Simulation summary

PET-OMat-S (machine-learned potential) gives trigonal NaLiZnSe2 (P3m1) (remark: without LO-TO splitting) an ω_max(Γ) of 365 cm^-1.
GFN1-xTB (tight binding) predicts that trigonal Ga5AlP4As2 (P3m1) has a bulk modulus B of 58 GPa.
CHGNet 0.3.0 (machine-learned potential) gives trigonal ordered HgS0.5Te0.5 (P3m1) (remark: doubtful: it relaxed to a cell whose proportions differ from the given one's by over 8%) a V/N of 31.1 A^3/atom.
PET-OMAD-S (machine-learned potential) predicts that orthorhombic Y3TaN4 (Cmmm) has a modulus of rigidity (Hill average) of 135.5 GPa, an aggregate Young's modulus Y (VRH) of 330.9 GPa, a Poisson's ratio (Voigt–Reuss–Hill average) of 0.221, an aggregate compressional wave velocity V_P of 6.841 km s⁻¹, a polycrystalline transverse sound velocity of 4.093 km s⁻¹ and an elastic-constant Debye temperature T_D of 574.6 K.
DFT (r2SCAN) predicts that rhombohedral BiGaF6 (R-3) ((11-20)-plane biaxial strain: +1%) has a V/N of 14.7 A^3/atom.
DFT-LDA gives β1-Cu3Al (Fm-3m) (+2% biaxial strain in the (111) plane, other dimensions held) a frequency of the lowest Γ-point optical mode (negative values denote imaginary frequencies) of 168.3 cm^-1.
DFT (PBEsol) gives rhombohedral Zr2CSb (R-3m) a product of resistivity and electron mean free path, averaged over directions of 10.82 10⁻¹⁶ Ω m², a (ρλ)_ab of 8.453 10⁻¹⁶ Ω m², a ρ_0λ along c of 24.61 10⁻¹⁶ Ω m², a Poisson's ratio (Voigt–Reuss–Hill average) of 0.351, an aggregate compressional wave velocity V_P of 5.197 km s⁻¹ and a polycrystalline transverse sound velocity of 2.489 km s⁻¹.
hybrid DFT (HSE06) predicts that NiSiO3 (R-3) (-0.75% uniaxial strain along [0001]) has a largest single-site spin moment (m_max) of 1.738 Bohr magnetons, an E_strain of 0.542 meV/atom and an applied uniaxial stress (σ > 0 for tension) of -2.664 GPa.